DFT results

Task: estimate the DFT (r2SCAN) result for BaGe12Pt4 in Im-3, cubic.
Answer: formation energy -0.37 eV/atom

Q: What does DFT (r2SCAN) give for AuScSi in P-62m, hexagonal?
A: The formation energy is -0.80 eV/atom.

Task: estimate the DFT (r2SCAN) result for Ho5Tl3 in I4/mcm, tetragonal.
Answer: formation energy -0.42 eV/atom

Q: What does DFT (r2SCAN) give for La(SeO4)Cl in C2/m?
A: The formation energy is -1.95 eV/atom.